Relaxed structures from a DFT study of these cases:
- a Si vacancy with added 4 H near the interface of Si3N4 on Si(001)
- a Si vacancy near the interface of Si3N4 on Si(001)

They can include metastable forms and reference structures, such as a clean host or a free molecule. Learned potentials proposed many of the starting structures, and made any amorphous part.

A periodic cell (H22N72Si162), relaxed in r2SCAN:
256
Lattice="11.5491 0 0 0 11.5491 0 0.5542 0.4135 28.1478" pbc="T T T"
N 6.86 3.535 0.024
N 11.404 5.034 0.079
Si 6.574 8.954 0.058
N 6.574 10.641 0.131
H 0.119 5.994 0.268
N 4.041 3.942 0.459
N 4.169 0.225 0.576
Si 9.725 0.467 0.788
Si 9.933 4.566 0.985
Si 9.729 8.467 0.975
Si 2.485 3.472 1.142
Si 5.642 3.809 1.211
Si 2.561 11.528 1.244
Si 2.817 7.747 1.312
Si 5.658 11.426 1.417
Si 5.208 7.849 1.545
Si 9.976 2.385 2.208
Si 2.13 5.685 2.324
Si 9.777 6.405 2.37
Si 5.885 5.824 2.496
Si 9.635 10.223 2.466
Si 5.995 1.937 2.571
Si 2.17 9.653 2.572
Si 2.275 1.824 2.698
Si 5.718 9.694 2.928
Si 8.038 2.2 3.705
Si 0.197 6.089 3.681
Si 0.104 9.921 3.748
Si 0.211 2.187 3.769
Si 7.871 6.081 3.752
Si 3.966 5.802 3.873
Si 7.828 9.883 3.936
Si 4.15 1.965 4.048
Si 3.842 9.765 4.215
Si 0.189 4.15 5.088
Si 7.93 4.118 5.096
Si 0.176 7.963 5.11
Si 0.172 0.269 5.163
Si 7.89 0.315 5.194
Si 7.851 7.92 5.215
Si 4.046 3.965 5.289
Si 3.949 7.731 5.305
Si 4.004 0.159 5.48
Si 9.812 0.247 6.547
Si 2.062 4.079 6.547
Si 6.022 4.08 6.54
Si 9.832 4.118 6.486
Si 9.815 7.903 6.502
Si 2.019 7.891 6.593
Si 5.932 7.881 6.576
Si 2.009 0.25 6.664
Si 6.015 0.233 6.659
Si 9.813 2.212 7.875
Si 2.05 5.982 7.942
Si 5.967 5.981 7.939
Si 9.816 6.012 7.9
Si 2.06 9.818 7.945
Si 5.974 9.805 7.942
Si 9.811 9.833 7.855
Si 2.033 2.201 7.962
Si 5.978 2.195 7.953
Si 4.005 2.211 9.262
Si 7.917 2.217 9.277
Si 11.676 2.219 9.316
Si 4.006 6.019 9.264
Si 7.897 6.024 9.274
Si 11.701 6.006 9.313
Si 4.015 9.833 9.267
Si 7.923 9.802 9.252
Si 11.68 9.814 9.28
Si 7.922 0.227 10.522
Si 4.012 0.243 10.558
Si 11.686 0.23 10.565
Si 3.995 4.124 10.646
Si 7.89 4.143 10.666
Si 11.705 4.132 10.71
Si 4.011 7.921 10.667
Si 7.898 7.921 10.671
Si 11.701 7.92 10.69
Si 5.99 0.265 11.824
Si 2.065 0.264 11.885
Si 9.79 11.719 11.94
Si 5.928 4.2 11.979
Si 5.955 7.953 12.015
Si 9.789 4.115 12.068
Si 2.1 4.192 12.053
Si 9.791 7.823 12.079
Si 2.083 7.953 12.051
Si 6.007 2.187 13.145
Si 1.99 2.175 13.231
Si 9.77 2.103 13.258
Si 9.786 9.797 13.32
Si 2.078 9.964 13.315
Si 5.965 9.975 13.257
Si 5.879 6.075 13.437
Si 2.143 6.087 13.499
Si 9.795 5.942 13.585
H 4.849 2.136 14.057
H 3.085 2.145 14.223
Si 7.841 2.034 14.532
Si 11.668 2.045 14.582
Si 7.857 9.771 14.649
Si 4.042 10.325 14.572
Si 11.697 9.805 14.681
Si 7.761 5.868 14.87
Si 11.794 5.943 14.945
Si 4.037 6.233 14.883
Si 4.101 8.425 15.848
H 4.164 1.851 15.887
Si 7.841 11.725 15.931
Si 11.619 11.732 16
Si 7.787 3.753 16.085
Si 11.746 3.797 16.108
Si 7.756 7.876 16.1
Si 11.82 7.986 16.207
Si 4.024 0.422 16.312
H 3.982 4.905 16.601
H 9.591 9.789 17.162
Si 9.679 0.684 17.302
Si 9.772 3.167 17.284
Si 9.719 8.295 17.287
Si 2.342 8.657 17.343
Si 5.877 8.511 17.395
Si 1.929 11.753 17.436
Si 6.07 11.638 17.469
Si 6.209 3.089 17.792
Si 3.959 3.893 17.75
Si 1.713 3.171 17.871
N 6.107 10.057 18.216
N 2.073 10.201 18.258
N 2.745 7.365 18.486
N 6.431 1.442 18.564
N 1.453 1.529 18.561
N 5.607 7.279 18.615
H 6.358 6.601 18.703
N 9.788 3.97 18.91
H 11.563 7.14 18.878
H 6.876 9.986 18.895
N 6.701 4.287 19.02
N 1.263 4.474 18.996
N 4.002 4.953 19.34
Si 4.152 6.784 19.326
Si 9.886 11.128 19.434
Si 1.34 7.29 19.5
N 11.1 9.866 19.466
Si 9.796 8.676 19.606
Si 8.255 4.032 19.75
Si 11.28 4.2 19.814
Si 1.219 10.108 19.789
Si 0.683 1.286 20.14
N 8.704 10.025 20.118
Si 5.422 4.211 20.235
Si 6.483 1.61 20.3
Si 2.393 4.832 20.301
N 10.582 0.787 20.378
N 1.636 8.682 20.512
H 9.964 1.562 20.598
N 5.136 2.63 20.731
N 7.848 2.592 20.709
N 0.457 2.868 20.706
N 1.729 6.3 20.798
H 4.033 10.247 20.866
N 1.557 11.471 20.85
N 9.297 7.727 20.998
H 6.139 8.64 21.038
N 4.134 7.074 21.106
N 8.399 5.026 21.156
N 10.953 5.039 21.316
Si 2.573 7.689 21.501
N 6.019 0.501 21.563
H 6.516 5.756 21.59
Si 8.351 9.177 21.614
N 5.768 5.075 21.663
Si 9.607 6.135 21.723
N 3.095 4.332 21.801
N 6.622 9.154 21.773
N 3.997 10.354 21.882
Si 11.249 3.466 22.099
Si 8.31 3.574 22.072
Si 4.895 1.731 22.189
Si 4.276 5.669 22.211
Si 2.653 11.423 22.237
Si 5.707 10.512 22.328
N 3.177 1.528 22.372
N 9.792 2.771 22.459
H 11.597 8.754 22.491
H 11.033 11.557 22.808
Si 2.516 3.058 22.85
N 11.317 7.95 23.044
N 2.434 8.048 23.092
N 0.838 3.01 23.246
N 8.979 9.518 23.239
N 9.311 6.4 23.453
N 5.453 2 23.831
N 7.986 3.788 23.774
Si 9.836 8.069 23.848
N 2.116 10.803 23.816
N 10.91 11.506 23.82
N 8.232 0.92 23.874
N 4.231 5.929 23.905
Si 1.119 7.402 23.917
Si 9.105 2.391 23.969
N 6.063 10.784 24.027
N 1.374 5.758 24.066
Si 9.247 11.06 24.188
H 4.455 7.891 24.256
Si 2.684 9.212 24.316
N 3.112 3.51 24.367
Si 6.598 0.845 24.457
H 0.614 5.247 24.509
Si 8.407 5.316 24.517
Si 2.837 5.18 24.741
N 4.315 8.796 24.695
Si 0.822 11.517 24.779
Si 11.987 2.715 24.867
N 7.056 6.293 24.898
Si 5.509 5.631 25.019
N 10.285 2.48 25.128
Si 4.488 2.779 25.08
N 1.418 8.399 25.315
Si 5.567 9.74 25.315
N 1.316 1.464 25.538
N 10.116 8.385 25.565
N 5.249 4.133 25.791
N 11.96 4.076 25.899
N 8.829 10.823 25.865
N 9.139 4.883 26.04
N 11.922 10.688 26.149
N 6.587 0.989 26.194
N 3.94 1.719 26.32
Si 10.326 3.717 26.283
N 6.992 8.831 26.29
Si 11.687 9.014 26.269
Si 8.834 9.213 26.365
N 2.821 5.332 26.475
Si 6.774 7.07 26.455
N 4.75 10.561 26.535
N 5.194 6.517 26.561
Si 2.322 1.709 26.948
Si 5.047 0.618 27.009
H 4.039 10.027 27.018
Si 8.019 11.932 27.037
Si 4.447 5.061 27.068
Si 1.425 4.573 27.158
H 10.312 3.271 27.673
Si 8.593 5.085 27.703
N 7.795 6.581 27.699
Si 12.015 11.067 27.827
N 9.05 1.341 27.885
N 2.068 3.181 27.932
H 2.997 8.354 28.028
N 11.62 9.235 28.033
N 2.052 11.879 28
H 7.751 2.98 28.119
H 8.379 7.314 28.091
N 8.853 8.994 28.071

A periodic cell (H22N72Si162, charge +1, net moment 1 μB), relaxed in r2SCAN:
256
Lattice="11.5491 0 0 0 11.5491 0 0.5542 0.4135 28.1478" pbc="T T T"
N 6.862 3.529 0.024
N 11.406 5.03 0.082
Si 6.575 8.951 0.058
N 6.574 10.639 0.13
H 0.115 5.993 0.264
N 4.043 3.937 0.46
N 4.169 0.223 0.575
Si 9.726 0.463 0.788
Si 9.934 4.561 0.984
Si 9.73 8.463 0.975
Si 2.486 3.465 1.142
Si 5.644 3.802 1.211
Si 2.561 11.522 1.242
Si 2.817 7.737 1.309
Si 5.657 11.421 1.416
Si 5.208 7.841 1.542
Si 9.977 2.378 2.207
Si 2.13 5.676 2.322
Si 9.777 6.399 2.369
Si 5.886 5.817 2.494
Si 9.635 10.217 2.467
Si 5.997 1.929 2.571
Si 2.169 9.644 2.567
Si 2.275 1.815 2.699
Si 5.718 9.685 2.925
Si 8.041 2.187 3.705
Si 0.196 6.077 3.678
Si 7.872 6.07 3.749
Si 0.105 9.909 3.744
Si 0.21 2.173 3.77
Si 3.966 5.79 3.869
Si 7.828 9.871 3.934
Si 4.151 1.952 4.046
Si 3.841 9.753 4.211
Si 0.188 4.137 5.086
Si 7.93 4.106 5.093
Si 0.176 7.95 5.106
Si 0.171 0.252 5.163
Si 7.891 0.299 5.195
Si 7.851 7.908 5.212
Si 4.046 3.952 5.285
Si 3.949 7.718 5.299
Si 4.004 0.144 5.478
Si 2.062 4.064 6.542
Si 6.022 4.065 6.535
Si 9.832 4.101 6.483
Si 9.816 7.887 6.499
Si 9.812 0.224 6.552
Si 2.019 7.876 6.587
Si 5.931 7.867 6.57
Si 2.009 0.234 6.662
Si 6.015 0.218 6.657
Si 5.978 2.181 7.948
Si 9.813 2.193 7.869
Si 2.049 5.967 7.935
Si 5.968 5.967 7.932
Si 9.817 5.997 7.895
Si 2.061 9.8 7.941
Si 5.973 9.788 7.938
Si 9.811 9.807 7.865
Si 2.033 2.186 7.956
Si 4.005 2.192 9.255
Si 7.918 2.196 9.269
Si 11.675 2.198 9.309
Si 4.005 6.002 9.254
Si 7.896 6.006 9.267
Si 11.702 5.986 9.307
Si 4.015 9.818 9.262
Si 7.915 9.779 9.257
Si 11.687 9.793 9.285
Si 7.923 0.209 10.518
Si 4.012 0.226 10.554
Si 11.687 0.212 10.563
Si 3.994 4.109 10.635
Si 7.898 4.123 10.654
Si 11.699 4.11 10.7
Si 4.011 7.9 10.659
Si 7.897 7.892 10.677
Si 11.699 7.891 10.693
Si 5.991 0.246 11.815
Si 2.068 0.247 11.88
Si 9.79 11.704 11.934
Si 2.097 4.151 12.037
Si 5.932 4.16 11.958
Si 5.944 7.941 12.018
Si 9.788 4.096 12.065
Si 9.79 7.811 12.086
Si 2.09 7.944 12.05
Si 6.009 2.161 13.141
Si 1.986 2.15 13.235
Si 9.767 2.085 13.252
Si 9.788 9.788 13.321
Si 2.071 9.951 13.315
Si 5.975 9.961 13.256
Si 5.941 6.024 13.424
Si 2.074 6.044 13.483
Si 9.793 5.926 13.581
H 4.843 2.131 14.042
H 3.077 2.133 14.231
Si 7.842 2.021 14.527
Si 11.66 2.034 14.577
Si 4.045 10.314 14.552
Si 4.028 6.387 14.732
Si 7.862 9.765 14.653
Si 11.695 9.804 14.685
Si 7.785 5.855 14.899
Si 11.766 5.937 14.972
H 4.192 1.809 15.849
Si 4.111 8.463 15.902
Si 7.845 11.72 15.932
Si 11.622 11.732 16.006
Si 7.801 3.736 16.083
Si 11.731 3.785 16.101
Si 7.769 7.876 16.107
Si 11.815 7.992 16.212
Si 4.032 0.397 16.31
H 3.987 4.994 16.606
H 9.592 9.793 17.155
Si 9.68 0.676 17.306
Si 9.773 3.155 17.294
Si 9.724 8.301 17.301
Si 5.909 8.514 17.422
Si 2.325 8.666 17.361
Si 1.936 11.763 17.436
Si 6.077 11.64 17.47
Si 3.962 3.962 17.72
Si 6.219 3.105 17.778
Si 1.706 3.195 17.852
N 6.128 10.063 18.229
N 2.072 10.21 18.26
N 2.744 7.368 18.486
N 6.412 1.46 18.55
N 1.487 1.553 18.554
N 5.608 7.278 18.621
H 6.365 6.61 18.741
N 9.789 3.97 18.906
H 11.565 7.142 18.875
H 6.892 10.003 18.915
N 6.7 4.294 19.013
N 1.263 4.487 18.985
N 4.001 4.958 19.324
Si 4.15 6.794 19.338
Si 9.892 11.134 19.441
Si 1.337 7.292 19.508
N 11.103 9.871 19.466
Si 9.797 8.685 19.619
Si 8.254 4.037 19.749
Si 11.281 4.208 19.813
Si 1.22 10.116 19.798
Si 0.703 1.302 20.136
N 8.709 10.036 20.126
Si 5.425 4.218 20.236
Si 6.478 1.617 20.295
Si 2.385 4.834 20.305
N 10.6 0.808 20.354
N 1.639 8.686 20.511
H 9.981 1.577 20.591
N 5.129 2.636 20.719
N 7.845 2.596 20.699
N 0.474 2.884 20.703
N 1.728 6.303 20.801
N 1.565 11.481 20.845
H 4.037 10.265 20.861
N 9.294 7.731 20.998
H 6.139 8.642 21.04
N 4.132 7.079 21.106
N 8.399 5.029 21.151
N 10.952 5.044 21.312
Si 2.572 7.696 21.507
N 6.015 0.506 21.553
H 6.522 5.76 21.59
Si 8.351 9.181 21.624
N 5.768 5.085 21.656
Si 9.606 6.139 21.726
N 3.102 4.335 21.796
N 6.623 9.16 21.771
N 3.998 10.358 21.879
Si 11.253 3.471 22.099
Si 8.314 3.574 22.069
Si 4.895 1.735 22.187
Si 4.277 5.673 22.215
Si 2.656 11.427 22.242
Si 5.707 10.517 22.329
N 3.178 1.533 22.367
N 9.796 2.768 22.446
H 11.599 8.769 22.516
H 11.035 11.556 22.808
Si 2.518 3.062 22.851
N 11.318 7.95 23.043
N 2.434 8.051 23.096
N 0.84 3.014 23.243
N 8.981 9.518 23.242
N 9.312 6.4 23.452
N 5.455 2.003 23.826
N 7.992 3.788 23.767
N 2.117 10.804 23.815
N 10.911 11.506 23.82
N 8.234 0.92 23.87
N 4.233 5.931 23.906
Si 1.12 7.403 23.922
Si 9.838 8.068 23.853
Si 9.11 2.389 23.962
N 6.064 10.787 24.024
N 1.377 5.758 24.065
Si 9.249 11.061 24.191
H 4.457 7.892 24.256
Si 2.686 9.213 24.321
N 3.116 3.512 24.365
Si 6.601 0.848 24.457
H 0.618 5.248 24.513
Si 8.409 5.314 24.518
Si 2.839 5.182 24.745
N 4.319 8.799 24.692
Si 0.822 11.518 24.781
Si 11.991 2.717 24.866
N 7.058 6.293 24.896
Si 5.511 5.632 25.022
N 10.289 2.482 25.121
Si 4.49 2.779 25.08
N 1.42 8.4 25.317
Si 5.57 9.741 25.315
N 1.319 1.464 25.535
N 10.117 8.385 25.567
N 5.252 4.133 25.79
N 11.963 4.077 25.898
N 8.83 10.823 25.865
N 9.139 4.88 26.038
N 6.588 0.99 26.193
N 11.922 10.688 26.15
N 3.942 1.719 26.318
Si 10.328 3.716 26.281
N 6.994 8.831 26.29
Si 11.688 9.014 26.272
Si 8.835 9.213 26.367
N 2.823 5.33 26.477
Si 6.777 7.07 26.456
N 4.751 10.562 26.533
N 5.197 6.516 26.562
Si 2.324 1.707 26.948
Si 5.049 0.618 27.008
H 4.042 10.027 27.017
Si 8.019 11.932 27.038
Si 4.45 5.059 27.07
Si 1.427 4.571 27.159
H 10.315 3.266 27.669
Si 8.593 5.081 27.702
N 7.796 6.578 27.699
Si 12.016 11.066 27.828
N 9.05 1.339 27.887
N 2.069 3.178 27.933
H 2.996 8.344 28.025
N 11.622 9.233 28.034
N 2.054 11.877 27.998
H 7.755 2.975 28.118
H 8.382 7.311 28.091
N 8.854 8.992 28.072

A periodic cell (H22N72Si162, charge +2), relaxed in r2SCAN:
256
Lattice="11.5491 0 0 0 11.5491 0 0.5542 0.4135 28.1478" pbc="T T T"
N 6.861 3.526 0.026
N 11.407 5.027 0.087
Si 6.574 8.95 0.055
N 6.574 10.638 0.132
H 0.107 5.994 0.258
N 4.041 3.933 0.463
N 4.168 0.222 0.577
Si 9.726 0.46 0.788
Si 9.933 4.557 0.983
Si 9.729 8.462 0.973
Si 2.485 3.46 1.143
Si 5.643 3.798 1.211
Si 2.56 11.518 1.241
Si 2.815 7.73 1.309
Si 5.656 11.417 1.416
Si 5.208 7.837 1.541
Si 9.976 2.373 2.208
Si 2.128 5.668 2.323
Si 9.775 6.395 2.37
Si 5.885 5.812 2.494
Si 9.633 10.213 2.469
Si 5.997 1.922 2.573
Si 2.167 9.637 2.565
Si 2.273 1.808 2.702
Si 5.716 9.68 2.926
Si 8.043 2.179 3.708
Si 0.193 6.068 3.678
Si 7.872 6.063 3.75
Si 0.102 9.9 3.743
Si 0.207 2.163 3.774
Si 3.964 5.782 3.868
Si 7.826 9.863 3.934
Si 4.151 1.944 4.047
Si 3.837 9.745 4.21
Si 0.186 4.128 5.088
Si 7.93 4.099 5.094
Si 0.176 7.942 5.106
Si 0.167 0.238 5.167
Si 7.892 0.289 5.199
Si 7.852 7.9 5.213
Si 4.046 3.943 5.284
Si 3.949 7.708 5.296
Si 4.003 0.134 5.478
Si 2.062 4.054 6.539
Si 6.021 4.056 6.533
Si 9.83 4.09 6.486
Si 9.815 7.878 6.502
Si 9.808 0.208 6.563
Si 2.018 7.867 6.584
Si 5.929 7.858 6.567
Si 2.008 0.225 6.663
Si 6.014 0.208 6.657
Si 5.977 2.171 7.947
Si 9.812 2.18 7.872
Si 2.049 5.957 7.929
Si 5.968 5.958 7.927
Si 9.819 5.989 7.896
Si 2.06 9.788 7.939
Si 5.971 9.776 7.936
Si 9.808 9.785 7.885
Si 2.032 2.176 7.955
Si 4.005 5.99 9.244
Si 4.005 2.182 9.251
Si 7.915 2.182 9.268
Si 11.676 2.186 9.308
Si 7.893 5.995 9.265
Si 11.706 5.972 9.306
Si 4.014 9.813 9.258
Si 7.898 9.765 9.273
Si 11.698 9.78 9.297
Si 7.919 0.198 10.523
Si 4.011 0.217 10.553
Si 11.687 0.203 10.566
Si 3.994 4.101 10.627
Si 7.906 4.112 10.646
Si 4.008 7.886 10.648
Si 11.696 4.098 10.697
Si 7.893 7.865 10.693
Si 11.699 7.867 10.703
Si 5.984 0.243 11.818
Si 2.069 0.245 11.879
Si 5.936 4.14 11.94
Si 9.788 11.696 11.932
Si 2.098 4.129 12.026
Si 5.917 7.943 12.031
Si 9.788 4.087 12.066
Si 9.79 7.803 12.096
Si 2.107 7.951 12.052
Si 6.009 2.157 13.145
Si 1.985 2.142 13.241
Si 9.764 2.077 13.249
Si 9.788 9.786 13.322
Si 2.065 9.949 13.318
Si 5.979 9.957 13.264
Si 5.968 5.976 13.436
Si 2.048 6.009 13.486
Si 9.796 5.917 13.58
H 4.837 2.165 14.039
H 3.072 2.133 14.242
Si 7.842 2.017 14.526
Si 4.042 10.311 14.54
Si 11.655 2.033 14.573
Si 4.027 6.483 14.636
Si 7.866 9.765 14.658
Si 11.691 9.808 14.69
Si 7.805 5.853 14.922
Si 11.753 5.939 14.993
H 4.209 1.777 15.818
Si 4.119 8.473 15.932
Si 7.846 11.72 15.935
Si 11.622 11.738 16.009
Si 7.81 3.729 16.084
Si 11.724 3.781 16.098
Si 7.78 7.88 16.113
Si 11.813 8.001 16.216
Si 4.036 0.382 16.314
H 3.994 5.047 16.577
H 9.594 9.799 17.146
Si 9.68 0.676 17.311
Si 9.775 3.153 17.3
Si 9.729 8.31 17.313
Si 5.932 8.514 17.438
Si 2.313 8.674 17.371
Si 1.938 11.773 17.436
Si 6.081 11.641 17.473
Si 3.964 4.004 17.698
Si 6.222 3.117 17.771
Si 1.702 3.214 17.843
N 6.137 10.066 18.235
N 2.069 10.219 18.258
N 6.399 1.472 18.541
N 1.503 1.572 18.548
N 2.744 7.376 18.483
N 5.608 7.276 18.621
H 6.363 6.607 18.751
N 9.789 3.975 18.903
H 11.567 7.148 18.872
H 6.891 10.009 18.934
N 6.698 4.301 19.007
N 1.26 4.5 18.976
N 4 4.966 19.31
Si 4.148 6.803 19.345
Si 9.895 11.14 19.448
Si 1.336 7.297 19.511
N 11.104 9.877 19.465
Si 9.797 8.694 19.631
Si 8.253 4.042 19.748
Si 11.28 4.217 19.812
Si 1.22 10.124 19.803
Si 0.714 1.315 20.134
N 8.712 10.045 20.133
Si 5.425 4.223 20.235
N 10.609 0.824 20.339
Si 6.474 1.623 20.294
Si 2.38 4.837 20.307
N 1.641 8.692 20.508
H 9.991 1.589 20.59
N 5.126 2.642 20.715
N 7.843 2.601 20.692
N 0.485 2.897 20.7
N 1.729 6.308 20.801
N 1.569 11.49 20.841
H 4.039 10.278 20.859
N 9.29 7.735 20.998
H 6.134 8.637 21.049
N 8.399 5.032 21.148
N 4.131 7.085 21.105
N 10.951 5.05 21.309
N 6.012 0.51 21.547
Si 2.572 7.703 21.511
N 5.767 5.096 21.649
H 6.523 5.768 21.587
Si 8.348 9.185 21.631
Si 9.605 6.143 21.728
N 3.106 4.339 21.79
N 6.621 9.165 21.771
N 3.997 10.362 21.878
Si 11.255 3.477 22.099
Si 8.315 3.576 22.066
Si 4.894 1.739 22.188
Si 4.277 5.678 22.218
Si 2.658 11.431 22.246
Si 5.706 10.521 22.331
N 3.178 1.538 22.364
N 9.798 2.768 22.438
H 11.599 8.78 22.532
H 11.037 11.554 22.809
Si 2.519 3.066 22.851
N 11.317 7.95 23.043
N 2.433 8.054 23.097
N 0.842 3.017 23.241
N 8.981 9.519 23.244
N 9.311 6.402 23.452
N 5.456 2.006 23.825
N 7.995 3.789 23.762
N 2.116 10.806 23.814
N 10.911 11.506 23.82
N 8.235 0.921 23.868
N 4.233 5.933 23.907
Si 1.119 7.404 23.924
Si 9.838 8.068 23.856
Si 9.112 2.389 23.958
N 6.064 10.791 24.024
N 1.377 5.759 24.064
Si 9.249 11.063 24.193
H 4.458 7.894 24.256
Si 2.686 9.216 24.324
N 3.117 3.515 24.363
Si 6.602 0.851 24.458
H 0.619 5.25 24.515
Si 8.407 5.315 24.518
Si 2.838 5.184 24.748
N 4.319 8.801 24.691
Si 0.821 11.519 24.783
Si 11.993 2.719 24.865
N 7.057 6.294 24.896
Si 5.511 5.633 25.025
N 10.29 2.485 25.116
Si 4.49 2.781 25.081
N 1.42 8.402 25.318
Si 5.571 9.742 25.314
N 1.319 1.466 25.535
N 10.117 8.385 25.568
N 5.251 4.133 25.792
N 11.963 4.078 25.898
N 8.829 10.824 25.866
N 9.137 4.879 26.038
N 6.588 0.991 26.194
N 11.921 10.689 26.152
N 3.941 1.72 26.319
Si 10.328 3.717 26.279
N 6.994 8.831 26.291
Si 11.687 9.014 26.273
Si 8.835 9.213 26.367
N 2.822 5.33 26.479
Si 6.776 7.069 26.457
N 4.751 10.562 26.534
N 5.196 6.516 26.565
Si 2.323 1.707 26.948
Si 5.048 0.618 27.008
H 4.041 10.026 27.015
Si 8.018 11.932 27.038
Si 4.449 5.058 27.072
Si 1.426 4.57 27.161
H 10.313 3.264 27.667
Si 8.59 5.079 27.702
N 7.795 6.577 27.702
Si 12.016 11.064 27.829
N 9.05 1.338 27.89
N 2.067 3.176 27.935
H 2.993 8.334 28.026
N 11.621 9.232 28.036
N 2.052 11.877 28
H 7.755 2.971 28.119
H 8.384 7.308 28.09
N 8.853 8.991 28.073
